Simulation summary

HSE06 hybrid DFT run on amorphous LaAlO3, Ta on La's site (remark: this method missed its lab check; a learned potential made the glass; only 3 of 6 sites gave a value) finished: standard deviation over sites of the vertical charge transition level above the VBM, charge +2 to +1 = 0.21 eV, standard deviation over sites of the vertical charge transition level above the VBM, charge +1 to 0 = 0.26 eV
r2SCAN+rVV10 run on glassy (HfO₂)₀.₇₂(SrO)₀.₂₈ (remark: a learned potential made the glass; this method failed its lab check; its conductivities tend to be low) finished: κ_AF at 600 K = 0.830 W m-1 K-1
r2SCAN+rVV10 run on amorphous Zn46Ga23In17W14 oxide (remark: a learned potential made the glass) finished: c_v (harmonic, 100 K) = 0.195 J/g·K, c_v (harmonic, 150 K) = 0.276 J/g·K, c_v (harmonic, 200 K) = 0.336 J/g·K, c_v (harmonic, 250 K) = 0.381 J/g·K, c_v (harmonic, 300 K) = 0.414 J/g·K, c_v (harmonic, 400 K) = 0.457 J/g·K
r2SCAN+rVV10 run on glassy (HfO₂)₀.₅₆₇(BaO)₀.₄₀₂(La₂O₃)₀.₀₃₁ (remark: a learned potential made the glass) finished: ρ = 7.30 g/cm³